Simulation summary

r²SCAN molecular dynamics gives the recoil ejection of F from the surface of initially clean TiN(100) with 8.4 F atoms added per nm² (topmost F, bonded to 1 surface Ti atom, initial velocity along the outward normal, 0.71 nm² supercell, T = 0 K) (remark: not checked against measurements; from the kinematics of one elastic head-on hit from behind, so not a sputtering threshold) a binary-collision lower limit on the He ion energy needed for the threshold recoil of 11.0 eV, a binary-collision lower limit on the Ne ion energy needed for the threshold recoil of 6.33 eV, a binary-collision lower limit on the Ar ion energy needed for the threshold recoil of 7.24 eV, a binary-collision lower limit on the Kr ion energy needed for the threshold recoil of 10.5 eV, a binary-collision lower limit on the Xe ion energy needed for the threshold recoil of 14.3 eV and a threshold electron energy for knock-on ejection of 52.1 keV.
r²SCAN molecular dynamics predicts that the recoil ejection of Si from the surface of Si(111), with one CH3 on each top Si atom (kick along the outward normal to the Si atom, which has 4 Si-Si bonds to the surface and lies 3.09 Å below the highest atom, 1.15 nm² cell at 0 K) (remark: this method missed its lab check on differences between elements' cohesive energies; it passes close to another atom; from the kinematics of one elastic head-on hit from behind, so not a sputtering threshold) has a binary-collision lower limit on the He ion energy needed for the threshold recoil of 36.8 eV, a binary-collision lower limit on the Ne ion energy needed for the threshold recoil of 16.5 eV, a binary-collision lower limit on the Ar ion energy needed for the threshold recoil of 16.6 eV, a binary-collision lower limit on the Kr ion energy needed for the threshold recoil of 21.4 eV, a binary-collision lower limit on the Xe ion energy needed for the threshold recoil of 27.7 eV and a threshold electron energy for knock-on ejection of 176 keV.